Computed values

r2SCAN run on Sn₄Pd₂Ag in R3̄m, cell parameters taken from AgCu₂Sn₄ finished: mean NN distance = 2.719 Å, mean distance between the palladium site and the 8 closest atoms = 2.740 Å
r2SCAN run on RhAuMnHf in F4̄3m, cell parameters taken from HfMnIrRh finished: mean NN distance = 2.735 Å, mean distance between the gold site and the 8 closest atoms = 2.735 Å
PBEsol run on cubic double perovskite BYNO, +1% [111] uniaxial strain, lateral dimensions fixed finished: mean NN distance = 2.212 Å, minimum first-shell distance around O = 1.992 Å, distance from O to its farthest first-shell neighbor = 2.225 Å
r2SCAN run on Pt₃Ti in Pmmn, cell parameters taken from TiNi₃ finished: mean NN distance = 2.508 Å, mean distance between the platinum site and the 12 closest atoms = 2.534 Å
PBEsol run on FeLiCsS₂ in Cmme, 120° magnetic spiral finished: mean NN distance = 2.585 Å
PBEsol run on Ni₄CoPt in Pmmm, cell parameters taken from MnCoNi₄ finished: mean NN distance = 2.362 Å, mean distance between the platinum site and the 12 closest atoms = 2.511 Å
HSE06 run on Rb₂GeClBr₅ in I4mm, ε_biax = +2.4% in the (001) plane, all other strains zero finished: mean NN distance = 2.736 Å, minimum first-shell distance around Ge = 2.293 Å, distance from Ge to its farthest first-shell neighbor = 2.492 Å
PBEsol run on CdZnSe2 in P3m1, -3.6% biaxial strain in the (0001) plane, other dimensions held finished: mean NN distance = 2.439 Å, minimum first-shell distance around Zn = 2.391 Å, distance from Zn to its farthest first-shell neighbor = 2.422 Å
r2SCAN run on Hf4PtPd in P4/mmm, +1.5% biaxial strain in the (001) plane, other dimensions held finished: mean NN distance = 2.893 Å, minimum first-shell distance around Hf = 2.883 Å, distance from Hf to its farthest first-shell neighbor = 3.670 Å
PBEsol run on AuFeY₂ in P4/mmm, ε_biax = +1.5% in the (001) plane, all other strains zero finished: mean NN distance = 2.973 Å, minimum first-shell distance around Au = 3.074 Å, distance from Au to its farthest first-shell neighbor = 3.494 Å
PBEsol run on NdLuO₂ in R3̄m, cell parameters taken from GdNdO₂ finished: mean NN distance = 2.378 Å, mean distance between the lutetium site and the 6 closest atoms = 2.303 Å
r2SCAN run on AlRu₂Lu₃ in P4/mmm, ε_biax = -3.6% in the (001) plane, all other strains zero finished: mean NN distance = 2.824 Å, minimum first-shell distance around Ru = 2.779 Å, distance from Ru to its farthest first-shell neighbor = 2.851 Å
r2SCAN run on CuSn2As3 in Cc, +3% shear strain between [100] and [010] finished: mean NN distance = 2.458 Å, minimum first-shell distance around As = 2.363 Å, distance from As to its farthest first-shell neighbor = 2.675 Å
r2SCAN run on WO3 in P6/mmm finished: mean NN distance = 1.989 Å, a-axis lattice constant = 3.614 Å, lattice constant c = 3.782 Å, mean distance between the tungsten site and the 8 closest atoms = 2.038 Å
r2SCAN run on GaIn₅As₆ in P3m1, cell parameters taken from In₅GaP₆ finished: mean NN distance = 2.508 Å, mean distance between the arsenic site and the 4 closest atoms = 2.527 Å
HSE06 run on strontium iron niobate in C2/m, +2.4% [010] uniaxial strain, lateral dimensions fixed (remark: not the ground state) finished: mean NN distance = 2.102 Å, minimum first-shell distance around Fe = 2.008 Å, distance from Fe to its farthest first-shell neighbor = 2.046 Å
HSE06 run on YbTlS₂ in P6₃/mmc, cell parameters taken from CsYbS₂ finished: mean NN distance = 2.914 Å, mean distance between the thallium site and the 6 closest atoms = 3.423 Å
HSE06 run on Zn₂MgCd₃Se₅Te in Cm, +2.25% shear deformation between [100] and [010] finished: mean NN distance = 2.549 Å, minimum first-shell distance around Cd = 2.638 Å, distance from Cd to its farthest first-shell neighbor = 2.819 Å
PBEsol run on Cd₂TlCsSb₂ in P3̄m1, cell parameters taken from CsTlZn₂Sb₂ finished: mean NN distance = 2.964 Å, mean distance between the cadmium site and the 3 closest atoms = 2.687 Å
r2SCAN+D3(BJ) run on Sn₃WS₄Te₄ in P6̄m2, cell parameters taken from WMo₃S₄Te₄ finished: mean NN distance = 2.783 Å, mean distance between the tin site and the 6 closest atoms = 2.901 Å
r2SCAN run on Pd5PtSn8 in P2/m, +2.4% shear strain between [001] and [010] finished: mean NN distance = 2.709 Å, minimum first-shell distance around Sn = 2.671 Å, distance from Sn to its farthest first-shell neighbor = 3.077 Å
r2SCAN run on Ni₂YbAs₂ in I4/mmm, ε_biax = +2% in the (100) plane, all other strains zero finished: mean NN distance = 2.508 Å, minimum first-shell distance around Ni = 2.347 Å, distance from Ni to its farthest first-shell neighbor = 2.359 Å
r2SCAN run on AuNi₃ in P6₃/mmc, cell parameters taken from Ni₃In finished: mean NN distance = 2.527 Å, mean distance between the gold site and the 12 closest atoms = 2.645 Å
r2SCAN run on Ru2CoNiAl4 in P4mm, on the lattice of Ru2PtNiAl4 finished: mean NN distance = 2.554 Å, mean distance between the cobalt site and the 14 closest atoms = 2.725 Å
r2SCAN run on CsGeSbCl₆ in P312, cell parameters taken from CsGeSbBr₆ finished: mean NN distance = 2.823 Å, mean distance between the chlorine site and the 2 closest atoms = 2.717 Å
r2SCAN+D3(BJ) run on TiHfSSe₂Te in Pm, +6.75% shear deformation between [001] and [010] (remark: doubtful: the cells may differ in a second way, such as a distortion that only some of them made, so their differences needn't come from the stated change) finished: mean NN distance = 2.539 Å, minimum first-shell distance around Hf = 2.494 Å, distance from Hf to its farthest first-shell neighbor = 2.875 Å
r2SCAN run on PtCo₂Fe₃ in P3̄m1, cell parameters taken from Fe₃Co₂Ni finished: mean NN distance = 2.384 Å, mean distance between the platinum site and the 8 closest atoms = 2.497 Å
PBEsol run on Fe14AlPb in Cmmm, on the lattice of Fe14AlGe finished: mean NN distance = 2.377 Å, mean distance between the lead site and the 8 closest atoms = 2.495 Å
HSE06 run on MgCa₅Te₅S in Cm, ε_biax = +1.5% in the (100) plane, all other strains zero finished: mean NN distance = 2.968 Å, minimum first-shell distance around Ca = 2.976 Å, distance from Ca to its farthest first-shell neighbor = 3.362 Å
PBEsol run on PbGeAs2 in I-42d, on the lattice of CdGeAs2 finished: mean NN distance = 2.450 Å, mean distance between the lead site and the 4 closest atoms = 2.753 Å
r2SCAN run on NbN in Fm-3m, on the lattice of HfN finished: mean NN distance = 2.263 Å, mean distance between the niobium site and the 6 closest atoms = 2.263 Å
HSE06 run on PbCu₂GeS₂Se₂ in C2, cell parameters taken from Cu₂CdGeS₂Se₂ finished: mean NN distance = 2.326 Å, mean distance between the lead site and the 4 closest atoms = 2.805 Å